Q: What does r2SCAN meta-GGA give for AcTe (Pm-3m)?
A: The site magnetic moment (max.) is 0.30 μ_B, the volume magnetization μ0M is 0.12 T, the unsigned degree of spin polarisation at EF is 0.00 % and the energy gain of the FM state over the most stable alternative spin configuration is 7 meV per magnetic atom.

Task: estimate the r2SCAN meta-GGA result for Mn2GeN3 (Cmc21).
Answer: site magnetic moment (max.) 3.46 μ_B, volume magnetization μ0M 0.00 T, unsigned degree of spin polarisation at EF 0.00 % and energy gain of the FM state over the most stable alternative spin configuration -174 meV per magnetic atom

Task: estimate the r2SCAN meta-GGA result for cobalt monogermanide (Pnma).
Answer: site magnetic moment (max.) 1.02 μ_B, volume magnetization μ0M 0.00 T and energy gain of the FM state over the most stable alternative spin configuration -55 meV per magnetic atom

Q: What does r2SCAN meta-GGA give for Sc2Mg6N (R-3m) (remark: the magnetic order is undecided)?
A: The site magnetic moment (max.) is 0.15 μ_B, the volume magnetization μ0M is 0.05 T, the unsigned degree of spin polarisation at EF is 1 % and the energy gain of the FM state over the most stable alternative spin configuration is -1 meV per magnetic atom.